{"formula": "ScOs3B4", "sg": "Cmcm", "xc": "r2SCAN", "real permittivity ε′ at 633 nm": 21, "imaginary part of the dielectric function at 633 nm": 14}
{"formula": "Tl2Cu3NpF12", "sg": "R-3m", "xc": "r2SCAN+U+rVV10", "number of 6s electrons per thallium atom in filled states": 1.9, "barycentre of the filled part of the Tl 6s band referenced to the valence band edge Ev [eV]": -4.35, "number of 6p electrons per thallium atom in filled states": 0.3, "barycentre of the filled part of the Tl 6p band referenced to the valence band edge Ev [eV]": -4.75, "number of 3d electrons per copper atom in filled states": 9.1, "barycentre of the filled part of the Cu 3d band referenced to the valence band edge Ev [eV]": -4.28}